Simulation summary

Crystal & System & Method & Remark & Result \\
\hline
a shorted capacitor of tetragonal (P4mm) BaTiO3 (001) between VN(001) electrodes & 17 cation planes thick, ending in BaO, rock-salt VN strained to fit the film, abrupt single-domain model & LDA on r²SCAN+rVV10 geometries & the same calculation in HSE06 missed its lab check; carriers spilled into the film in r2SCAN+rVV10, so barriers and fields reflect a pinned band edge, not the interface & n-type SBH (polarization away from the interface) -0.45 eV; electron Schottky barrier height with polarization pointing toward the interface 0.03 eV; hole barrier height for polarization directed away from the interface 2.24 eV; depth of the valence-band maximum below the electrode Fermi level (P toward the interface) 1.75 eV \\
a shorted capacitor of polar (Pca21) Hf0.5Zr0.5O2 (001) between Mo(110) electrodes & 8 cation planes thick, ordered alloy, bcc Mo strained to fit the film, abrupt single-domain model, polarization counted from cubic fluorite, with 1/2 O added and 1/2 H added for each outermost cation at its top interface, polarized away from the top interface & PBEsol on r²SCAN+rVV10 geometries & the same calculation in HSE06 missed its lab check & n-type SBH (polarization away from the interface) 1.53 eV; electron Schottky barrier height with polarization pointing toward the interface 1.18 eV; hole barrier height for polarization directed away from the interface 2.49 eV; depth of the valence-band maximum below the electrode Fermi level (P toward the interface) 2.84 eV \\
short-circuited Rh(111)/HfO$_2$(001)/Rh(111) capacitor with a polar Pca2_1 film & 8 cation planes thick, fcc Rh strained to fit the film, abrupt single-domain model, polarization counted from cubic fluorite & TASK on r²SCAN+rVV10 geometries & the same calculation in HSE06 missed its lab check; the electrode is strained by up to 5.8% & n-type SBH (polarization away from the interface) 3.07 eV; electron Schottky barrier height with polarization pointing toward the interface 3.54 eV; hole barrier height for polarization directed away from the interface 2.81 eV; depth of the valence-band maximum below the electrode Fermi level (P toward the interface) 2.34 eV \\
slab of hexagonal wurtzite AlN(0001) in contact on both sides with the (0001) surface of short-circuited ruthenium electrodes & 12 cation planes thick, hcp Ru strained to fit the film, abrupt single-domain model & TASK on r²SCAN+rVV10 geometries & the same calculation in HSE06 missed its lab check; sensitive to the k-mesh & n-type SBH (polarization away from the interface) 3.88 eV; electron Schottky barrier height with polarization pointing toward the interface 4.03 eV; hole barrier height for polarization directed away from the interface 2.13 eV; depth of the valence-band maximum below the electrode Fermi level (P toward the interface) 1.99 eV \\
short-circuited Pt(001)/BaTiO$_3$(001)/Pt(001) capacitor with a tetragonal P4mm film & 9 cation planes thick, ending in TiO2, fcc Pt strained to fit the film, abrupt single-domain model, polarity named as it started & PBEsol on r²SCAN+rVV10 geometries & the same calculation in HSE06 missed its lab check; the film is so thin that its interfaces distort its middle; the film lost most of its polarization as it relaxed; carriers spilled into the film in r2SCAN+rVV10, so barriers and fields reflect a pinned band edge, not the interface & n-type SBH (polarization away from the interface) -0.06 eV; electron Schottky barrier height with polarization pointing toward the interface -0.11 eV; hole barrier height for polarization directed away from the interface 1.83 eV; depth of the valence-band maximum below the electrode Fermi level (P toward the interface) 1.89 eV \\
a shorted capacitor of wurtzite AlN (0001) between CoAl(110) electrodes & 8 cation planes thick, CsCl-type CoAl strained to fit the film, abrupt single-domain model & spin-polarized r²SCAN+rVV10 on geometries relaxed without spin & the same calculation in HSE06 missed its lab check & n-type SBH (polarization away from the interface) 2.56 eV; electron Schottky barrier height with polarization pointing toward the interface 3.06 eV; hole barrier height for polarization directed away from the interface 2.38 eV; depth of the valence-band maximum below the electrode Fermi level (P toward the interface) 1.88 eV \\
a shorted capacitor of wurtzite AlN (0001) between Si-ended CoSi2(111) electrodes & 8 cation planes thick, fluorite-type CoSi2 strained to fit the film, abrupt single-domain model & LDA on r²SCAN+rVV10 geometries & the same calculation in HSE06 missed its lab check; an electrode reconstructed & n-type SBH (polarization away from the interface) 1.61 eV; electron Schottky barrier height with polarization pointing toward the interface 2.04 eV; hole barrier height for polarization directed away from the interface 2.72 eV; depth of the valence-band maximum below the electrode Fermi level (P toward the interface) 2.30 eV \\
metal–ferroelectric–metal stack (P4mm BaTiO$_3$ (001) film, IrAl (001) electrodes with Ir termination, short-circuited) & 17 cation planes thick, ending in BaO, CsCl-type IrAl strained to fit the film, abrupt single-domain model & PBEsol with a finer k-mesh on r²SCAN+rVV10 geometries & the same calculation in HSE06 missed its lab check; the electrode is strained by up to 6.2%; carriers spilled into the film in r2SCAN+rVV10, so barriers and fields reflect a pinned band edge, not the interface & n-type SBH (polarization away from the interface) -0.25 eV; electron Schottky barrier height with polarization pointing toward the interface 0.57 eV; hole barrier height for polarization directed away from the interface 2.09 eV; depth of the valence-band maximum below the electrode Fermi level (P toward the interface) 1.28 eV \\
orthorhombic (Pca2_1) HfO$_2$(001) ferroelectric capacitor with N-terminated VN(111) electrodes at zero bias & 8 cation planes thick, rock-salt VN strained to fit the film, abrupt single-domain model, polarization counted from cubic fluorite & PBEsol on r²SCAN+rVV10 geometries & the same calculation in HSE06 missed its lab check; an electrode reconstructed & n-type SBH (polarization away from the interface) 2.25 eV; electron Schottky barrier height with polarization pointing toward the interface 3.70 eV; hole barrier height for polarization directed away from the interface 2.24 eV; depth of the valence-band maximum below the electrode Fermi level (P toward the interface) 0.79 eV \\
short-circuited Pd(111)/Hf$_{0.5}$Zr$_{0.5}$O$_2$(001)/Pd(111) capacitor with a polar Pca2_1 film & 8 cation planes thick, ordered alloy, fcc Pd strained to fit the film, abrupt single-domain model, polarization counted from cubic fluorite & PBEsol on r²SCAN+rVV10 geometries & the same calculation in HSE06 missed its lab check; the electrode is strained by up to 5.4% & n-type SBH (polarization away from the interface) 2.18 eV; electron Schottky barrier height with polarization pointing toward the interface 2.48 eV; hole barrier height for polarization directed away from the interface 1.86 eV; depth of the valence-band maximum below the electrode Fermi level (P toward the interface) 1.56 eV \\
a shorted capacitor of wurtzite Al0.67Sc0.33N (0001) between W(110) electrodes & 8 cation planes thick, ordered alloy with zigzag chains of the rarer cation, bcc W strained to fit the film, abrupt single-domain model & PBEsol with a finer k-mesh on r²SCAN+rVV10 geometries & the same calculation in HSE06 missed its lab check & n-type SBH (polarization away from the interface) 0.76 eV; electron Schottky barrier height with polarization pointing toward the interface 1.22 eV; hole barrier height for polarization directed away from the interface 2.10 eV; depth of the valence-band maximum below the electrode Fermi level (P toward the interface) 1.64 eV \\
short-circuited WSi$_2$(110)/wurtzite GaN(0001)/WSi$_2$(110) capacitor & 8 cation planes thick, tetragonal WSi2 strained to fit the film, abrupt single-domain model & PBEsol on r²SCAN+rVV10 geometries & the same calculation in HSE06 missed its lab check; the electrode is strained by up to 6.1%; an electrode reconstructed; a band edge may be pinned at the Fermi level; in GaN, electron barriers came out too high and hole barriers too low & n-type SBH (polarization away from the interface) 0.28 eV; electron Schottky barrier height with polarization pointing toward the interface 1.12 eV; hole barrier height for polarization directed away from the interface 1.61 eV; depth of the valence-band maximum below the electrode Fermi level (P toward the interface) 0.77 eV \\
P4mm BaTiO$_3$(001) slab between two SrO-terminated SrRuO$_3$(001) electrodes held at the same potential & 17 cation planes thick, ending in TiO2, cubic perovskite SrRuO3 strained to fit the film, abrupt single-domain model, with Hf in place of all the outermost cations at its top interface, polarized toward the top interface & spin-polarized r²SCAN+rVV10 on geometries relaxed without spin & the same calculation in HSE06 missed its lab check & n-type SBH (polarization away from the interface) 1.11 eV; electron Schottky barrier height with polarization pointing toward the interface 0.36 eV; hole barrier height for polarization directed away from the interface 1.10 eV; depth of the valence-band maximum below the electrode Fermi level (P toward the interface) 1.85 eV \\
orthorhombic (Pca2_1) Hf$_{0.5}$Zr$_{0.5}$O$_2$(001) ferroelectric capacitor with Ti-terminated TiN(111) electrodes at zero bias & 8 cation planes thick, ordered alloy, rock-salt TiN strained to fit the film, abrupt single-domain model, polarization counted from cubic fluorite, with 1/6 O added for each outermost cation at its top interface, polarized toward the top interface & HSE06 band edges on the r²SCAN+rVV10 line-up & this method missed its lab check; sensitive to spin & n-type SBH (polarization away from the interface) 1.30 eV; electron Schottky barrier height with polarization pointing toward the interface 1.27 eV; hole barrier height for polarization directed away from the interface 4.46 eV; depth of the valence-band maximum below the electrode Fermi level (P toward the interface) 4.49 eV \\
(100)-oriented t-ZrO$_2$ (P42/nmc) between two molybdenum (110) electrodes shorted together & 8 cation planes thick, clamped to the polar phase's lattice, pseudocubic indices, fourfold axis in the plane along the polar phase's long axis, bcc Mo strained to fit the film, abrupt single-domain model & LDA on r²SCAN+rVV10 geometries & the same calculation in HSE06 missed its lab check & Φ$_{Bn}$ averaged over both interfaces 0.64 eV; valence band offset to the electrode Fermi level, averaged over both interfaces 3.37 eV \\
P4mm PbTiO$_3$(001) slab between two SrO-terminated SrMoO$_3$(001) electrodes held at the same potential & 17 cation planes thick, ending in TiO2, cubic perovskite SrMoO3 strained to fit the film, abrupt single-domain model & RPBE on r²SCAN+rVV10 geometries & the same calculation in HSE06 missed its lab check; sensitive to the k-mesh; carriers spilled into the film in r2SCAN+rVV10, so barriers and fields reflect a pinned band edge, not the interface & n-type SBH (polarization away from the interface) 0.47 eV; electron Schottky barrier height with polarization pointing toward the interface -0.54 eV; hole barrier height for polarization directed away from the interface 1.22 eV; depth of the valence-band maximum below the electrode Fermi level (P toward the interface) 2.24 eV \\
wurtzite AlN(0001) sandwiched between short-circuited N-terminated WN(0001) electrodes & 8 cation planes thick, NiAs-type WN strained to fit the film, abrupt single-domain model & PBEsol with a finer k-mesh on r²SCAN+rVV10 geometries & the same calculation in HSE06 missed its lab check; an electrode reconstructed; sensitive to spin & n-type SBH (polarization away from the interface) 3.41 eV; electron Schottky barrier height with polarization pointing toward the interface 3.49 eV; hole barrier height for polarization directed away from the interface 0.81 eV; depth of the valence-band maximum below the electrode Fermi level (P toward the interface) 0.73 eV \\
wurtzite Al$_{0.75}$Sc$_{0.25}$N(0001) film sandwiched between N-terminated TaN(111) electrodes under short-circuit conditions & 8 cation planes thick, ordered alloy with zigzag chains of the rarer cation, rock-salt TaN strained to fit the film, abrupt single-domain model & PBEsol with a finer k-mesh on r²SCAN+rVV10 geometries & the same calculation in HSE06 missed its lab check; an electrode reconstructed & n-type SBH (polarization away from the interface) 1.57 eV; electron Schottky barrier height with polarization pointing toward the interface 1.96 eV; hole barrier height for polarization directed away from the interface 2.14 eV; depth of the valence-band maximum below the electrode Fermi level (P toward the interface) 1.75 eV \\
a shorted capacitor of wurtzite Al0.67Sc0.33N (0001) between N-ended TiN(111) electrodes & 8 cation planes thick, ordered alloy with zigzag chains of the rarer cation, rock-salt TiN strained to fit the film, abrupt single-domain model & r²SCAN+rVV10 & the same calculation in HSE06 missed its lab check; the electrode is strained by up to 5.6% & n-type SBH (polarization away from the interface) 2.50 eV; electron Schottky barrier height with polarization pointing toward the interface 2.52 eV; hole barrier height for polarization directed away from the interface 0.77 eV; depth of the valence-band maximum below the electrode Fermi level (P toward the interface) 0.76 eV \\
short-circuited Al(111)/HfO$_2$(111)/Al(111) capacitor with the film in the ferroelectric Pca2_1 phase & 6 cation planes thick, fcc Al strained to fit the film, abrupt single-domain model, polarization counted from cubic fluorite & r²SCAN+rVV10 & the same calculation in HSE06 missed its lab check & n-type SBH (polarization away from the interface) 1.29 eV; electron Schottky barrier height with polarization pointing toward the interface 1.46 eV; hole barrier height for polarization directed away from the interface 3.67 eV; depth of the valence-band maximum below the electrode Fermi level (P toward the interface) 3.50 eV \\
P4mm PbTiO$_3$(001) slab between two SrO-terminated SrRuO$_3$(001) electrodes held at the same potential & 21 cation planes thick, ending in TiO2, cubic perovskite SrRuO3 strained to fit the film, abrupt single-domain model & PBEsol on r²SCAN+rVV10 geometries & the same calculation in HSE06 missed its lab check; sensitive to spin; carriers spilled into the film in r2SCAN+rVV10, so barriers and fields reflect a pinned band edge, not the interface & n-type SBH (polarization away from the interface) 1.23 eV; electron Schottky barrier height with polarization pointing toward the interface -0.23 eV; hole barrier height for polarization directed away from the interface 0.36 eV; depth of the valence-band maximum below the electrode Fermi level (P toward the interface) 1.83 eV \\
short-circuited Pd(001)/KNbO$_3$(001)/Pd(001) capacitor with a tetragonal P4mm film & 17 cation planes thick, ending in NbO2, fcc Pd strained to fit the film, abrupt single-domain model & spin-polarized r²SCAN+rVV10 on geometries relaxed without spin & the same calculation in HSE06 missed its lab check; sensitive to the k-mesh; carriers spilled into the film in r2SCAN+rVV10, so barriers and fields reflect a pinned band edge, not the interface & n-type SBH (polarization away from the interface) -0.09 eV; electron Schottky barrier height with polarization pointing toward the interface -0.42 eV; hole barrier height for polarization directed away from the interface 2.07 eV; depth of the valence-band maximum below the electrode Fermi level (P toward the interface) 2.40 eV \\
shorted capacitor of wurtzite Al0.67Sc0.33N (0001) on Pt(111) and under Al(111) & 8 cation planes thick, ordered alloy with zigzag chains of the rarer cation, fcc Pt and fcc Al strained to fit the film, abrupt single-domain model, polarized toward the top interface & PBEsol on r²SCAN+rVV10 geometries & the same calculation in HSE06 missed its lab check & n-type SBH (polarization away from the interface) 1.43 eV; electron Schottky barrier height with polarization pointing toward the interface 0.74 eV; hole barrier height for polarization directed away from the interface 1.19 eV; depth of the valence-band maximum below the electrode Fermi level (P toward the interface) 1.88 eV \\
(0001)-oriented wurtzite Al$_{0.67}$Sc$_{0.33}$N between shorted (111)-oriented aluminum electrodes & 8 cation planes thick, ordered alloy with zigzag chains of the rarer cation, fcc Al strained to fit the film, abrupt single-domain model, with 1/3 F added for each outermost cation at its top interface, polarized away from the top interface & PBEsol with a finer k-mesh on r²SCAN+rVV10 geometries & the same calculation in HSE06 missed its lab check; an electrode reconstructed & n-type SBH (polarization away from the interface) 1.35 eV; electron Schottky barrier height with polarization pointing toward the interface 0.74 eV; hole barrier height for polarization directed away from the interface 1.29 eV; depth of the valence-band maximum below the electrode Fermi level (P toward the interface) 1.90 eV \\
(0001)-oriented wurtzite Al$_{0.75}$Sc$_{0.25}$N between shorted (111)-oriented copper electrodes & 8 cation planes thick, ordered alloy with zigzag chains of the rarer cation, fcc Cu strained to fit the film, abrupt single-domain model & r²SCAN+rVV10 & the same calculation in HSE06 missed its lab check & n-type SBH (polarization away from the interface) 2.12 eV; electron Schottky barrier height with polarization pointing toward the interface 2.20 eV; hole barrier height for polarization directed away from the interface 1.98 eV; depth of the valence-band maximum below the electrode Fermi level (P toward the interface) 1.91 eV \\
a shorted capacitor of wurtzite Al0.67Sc0.33N (0001) between Ta-ended TaC(111) electrodes & 8 cation planes thick, ordered alloy with zigzag chains of the rarer cation, rock-salt TaC strained to fit the film, abrupt single-domain model & PBEsol in Quantum ESPRESSO on r²SCAN+rVV10 geometries & the same calculation in HSE06 missed its lab check; carriers spilled into the film in r2SCAN+rVV10, so barriers and fields reflect a pinned band edge, not the interface & n-type SBH (polarization away from the interface) 0.68 eV; electron Schottky barrier height with polarization pointing toward the interface -0.42 eV; hole barrier height for polarization directed away from the interface 1.76 eV; depth of the valence-band maximum below the electrode Fermi level (P toward the interface) 2.87 eV \\
short-circuited Ti(0001)/HfO$_2$(001)/Ti(0001) capacitor with a polar Pca2_1 film & 8 cation planes thick, hcp Ti strained to fit the film, abrupt single-domain model, polarization counted from cubic fluorite & RPBE on r²SCAN+rVV10 geometries & the same calculation in HSE06 missed its lab check & n-type SBH (polarization away from the interface) 1.04 eV; electron Schottky barrier height with polarization pointing toward the interface 0.77 eV; hole barrier height for polarization directed away from the interface 3.51 eV; depth of the valence-band maximum below the electrode Fermi level (P toward the interface) 3.78 eV \\
a shorted capacitor of wurtzite Al0.67Sc0.33N (0001) between Pt(111) electrodes & 8 cation planes thick, ordered alloy with zigzag chains of the rarer cation, at +1% biaxial strain, fcc Pt strained to fit the film, abrupt single-domain model & PBEsol on r²SCAN+rVV10 geometries & the same calculation in HSE06 missed its lab check & n-type SBH (polarization away from the interface) 1.44 eV; electron Schottky barrier height with polarization pointing toward the interface 1.63 eV; hole barrier height for polarization directed away from the interface 1.16 eV; depth of the valence-band maximum below the electrode Fermi level (P toward the interface) 0.97 eV \\
a shorted capacitor of polar (Pca21) Hf0.5Zr0.5O2 (111) between N-ended MoN(0001) electrodes & 6 cation planes thick, ordered alloy, NiAs-type MoN strained to fit the film, abrupt single-domain model, polarization counted from cubic fluorite & TASK on r²SCAN+rVV10 geometries & the same calculation in HSE06 missed its lab check; the electrode is strained by up to 5.4%; an electrode reconstructed & n-type SBH (polarization away from the interface) 3.62 eV; electron Schottky barrier height with polarization pointing toward the interface 3.30 eV; hole barrier height for polarization directed away from the interface 1.68 eV; depth of the valence-band maximum below the electrode Fermi level (P toward the interface) 2.00 eV \\
short-circuited Al(111)/ZrO$_2$(001)/Al(111) capacitor with a polar Pca2_1 film & 8 cation planes thick, fcc Al strained to fit the film, abrupt single-domain model, polarization counted from cubic fluorite & self-consistent HSE06 on r²SCAN+rVV10 geometries & the same calculation in HSE06 missed its lab check; the electrode is strained by up to 6.5%; a hybrid is unreliable in the metal & n-type SBH (polarization away from the interface) 1.71 eV; electron Schottky barrier height with polarization pointing toward the interface 1.81 eV; hole barrier height for polarization directed away from the interface 3.80 eV; depth of the valence-band maximum below the electrode Fermi level (P toward the interface) 3.70 eV \\
short-circuited W(110)/Hf$_{0.5}$Zr$_{0.5}$O$_2$(001)/W(110) capacitor with a polar Pca2_1 film & 8 cation planes thick, ordered alloy, bcc W strained to fit the film, abrupt single-domain model, polarization counted from cubic fluorite, with 1/6 O added for each outermost cation at its top interface, polarized away from the top interface & r²SCAN+rVV10 & the same calculation in HSE06 missed its lab check & n-type SBH (polarization away from the interface) 1.61 eV; electron Schottky barrier height with polarization pointing toward the interface 1.89 eV; hole barrier height for polarization directed away from the interface 3.00 eV; depth of the valence-band maximum below the electrode Fermi level (P toward the interface) 2.72 eV \\
(0001)-oriented wurtzite AlN between shorted (111)-oriented copper electrodes & 8 cation planes thick, fcc Cu strained to fit the film, abrupt single-domain model & PBEsol on r²SCAN+rVV10 geometries & the same calculation in HSE06 missed its lab check & n-type SBH (polarization away from the interface) 2.69 eV; electron Schottky barrier height with polarization pointing toward the interface 2.32 eV; hole barrier height for polarization directed away from the interface 1.52 eV; depth of the valence-band maximum below the electrode Fermi level (P toward the interface) 1.89 eV \\